First-principles data

At the PET-OMat-S (machine-learned potential) level, LaY2Co2B2N3 [I4/mmm] shows a bulk modulus B of 165 GPa. According to PET-MAD-S 1.6 (machine-learned potential), In5N4P [R3m] has a min. optical phonon freq. at Γ (imag. as negative) of 40.15 1/cm. According to DFT-HSE06, PdSe [R-3m] has a calculated E_gap of 0.0 eV. In experiments on PdSe (P42/m), the band gap is 0.2 eV (thermal gap). According to PET-OMat-S (machine-learned potential), TaNb2Ni2Al7 [Cm] (under uniaxial strain of -1.5% in the [010] direction) has an E_strained − E_unstrained of 2.888 meV/atom and a uniaxial stress (tension positive) of -4.192 GPa.